First-principles data

formula	space group	system	method	remark	result
Si(110) with a monolayer of H (one on each outermost Si atom)	-	etch step (*Si)Si(OH)3 + H2O(g) + H2O(g) → *SiH + H2O(g) + Si(OH)4(g) (H2O breaking the last Si-Si back bond, with a second H2O as the proton's relay; once the site has reacted with 2 H2O), simulation box with 1.25 nm² in-plane area	transition-state theory on rev-vdW-DF2//r2SCAN+rVV10	r2SCAN+rVV10 missed its lab check on barriers; a lower path may exist; in some methods the barrier is that of a needless saddle; the relay never takes the proton	log10(k/s⁻¹) for barrier crossing from the adsorbed state at 25 °C -10.1; log10(k/s⁻¹) for barrier crossing from the adsorbed state at 250 °C -0.6; log10(k/s⁻¹) for barrier crossing from the adsorbed state at 600 °C 4.4
rhombohedral LaAlO3	R-3c	Ca on La's site next to interstitial H, in its lowest form at each charge	DD-r2SCAN	the pair may not be bound; not checked against measurements	(0/−2) CTL above the VBM 5.08 eV